| Compound | Space group | Method | Remark | Result |
|---|---|---|---|---|
| VCo4Si5 | P3m1 | r²SCAN | - | density 5.589 g/cm³; mean distance to the nearest neighbour 2.291 Å; lattice constant a 3.628 Å; lattice constant c 11.13 Å; mean distance from the Co site to its 8 nearest neighbours 2.339 Å |
| Pd4Ni5 | I4/m | GGA-PBEsol | - | density 10.57 g/cm³; mean distance to the nearest neighbour 2.487 Å; lattice constant a 9.203 Å; lattice constant c 2.668 Å; mean distance from the Pd site to its 13 nearest neighbours 2.703 Å |
| Mn2Ru3Zn | P-3m1 | r²SCAN | doubtful | density 9.898 g/cm³; mean distance to the nearest neighbour 2.569 Å; lattice constant a 4.229 Å; lattice constant c 10.37 Å; mean distance from the Ru site to its first shell of neighbours 2.722 Å |
| iron aluminum boride (Fe3AlB4) | #47 | GGA-PBEsol | - | density 5.983 g/cm³; mean distance to the nearest neighbour 1.950 Å; lattice constant a 2.757 Å; lattice constant b 2.946 Å; lattice constant c 8.125 Å; mean distance from the Fe site to its first shell of neighbours 2.165 Å |